Crystal  Space group  Method  Average Born effective charge of In [e]
rhombohedral Mg₂In₃CrS₈  R3̄m, rhombohedral  derived from Berry phases for the Born charges (r2SCAN)  3.30
tetragonal MnInAlS₄  I4̄, tetragonal  derived from Berry phases for the Born charges (r2SCAN)  2.84